PBE gives a Pb2SSe(11-20) slab (R-3m, No. 166) (film 4.3 angstroms in thickness) an E_surf of 0.2 J m-2.